DFT results

r2SCAN+rVV10 predicts that a C atom (in CH3Ga; bonded to 3 H and Ga) of the adsorbed product of the step O-H* + O-GaMe2* → (O)2GaMe* + CH4 (earlier: GaMe3 binds at O-H and loses Me as CH4) on hydroxylated α-Al2O3(0001), with 15.3 bridging OH per nm² (coverage 0.73 per nm²) (remark: the product may have lower forms) has a carbon–hydrogen bond length of 1.09 Å, a carbon–gallium bond length of 1.95 Å and a perpendicular height above the outermost heavy atom of the adsorbate-free substrate of 2.7 Å.